r2SCAN run on Ti diffusion along the coincidence interface of Ir(111) with N-terminated TiN(111), matched at 16:13 surface cells, rotated by 13.9°, TiN strained by 0.8% and 0.8% (remark: this method missed its lab check; an idealized interface) finished: diffusion barrier of the Ti interstitial or interstitialcy along [1̄01] = 2.36 eV, diffusion barrier of the Ti interstitial or interstitialcy along [12̄1] = 2.36 eV